BaAgCuSiSe4 (I-4)
functional: DD-r²SCANH with spin-orbit coupling
excess of the least direct gap over the band gap by DD-r2SCANH: 0.45 eV

CsBaBi (F-43m)
functional: DD-r²SCANH with spin-orbit coupling
excess of the least direct gap over the band gap by DD-r2SCANH: 0.47 eV

cubic Ge3N4 (I-43d, cubic)
functional: DD-r²SCANH with spin-orbit coupling
excess of the least direct gap over the band gap by DD-r2SCANH: 0.03 eV

rhombohedral Co2Sn3Te3 (R-3, rhombohedral)
functional: DD-r²SCANH with spin-orbit coupling
excess of the least direct gap over the band gap by DD-r2SCANH: 0.03 eV

In4Hf3O12 (R3)
functional: DD-r²SCANH with spin-orbit coupling
excess of the least direct gap over the band gap by DD-r2SCANH: 0.10 eV

orthorhombic Mg2N3Nb (Cmc2_1, orthorhombic)
functional: DD-r²SCANH with spin-orbit coupling
excess of the least direct gap over the band gap by DD-r2SCANH: 0.16 eV

monoclinic Ga2O7Si2 (C2/m, monoclinic)
functional: DD-r²SCANH with spin-orbit coupling
excess of the least direct gap over the band gap by DD-r2SCANH: 0.00 eV

orthorhombic PdRb2Se2 (Immm, orthorhombic)
functional: DD-r²SCANH with spin-orbit coupling
excess of the least direct gap over the band gap by DD-r2SCANH: 0.59 eV

KGaSe2 (I-4m2)
functional: DD-r²SCANH with spin-orbit coupling
excess of the least direct gap over the band gap by DD-r2SCANH: 0.13 eV

trigonal Au3O4V (P-3m1, trigonal)
functional: DD-r²SCANH with spin-orbit coupling
excess of the least direct gap over the band gap by DD-r2SCANH: 0.61 eV

LiPaUO6 (C2/c)
functional: DD-r²SCANH with spin-orbit coupling
excess of the least direct gap over the band gap by DD-r2SCANH: 0.04 eV

tetragonal Al2O3 (I4/m, tetragonal)
functional: DD-r²SCANH
excess of the least direct gap over the band gap by DD-r2SCANH: 0.05 eV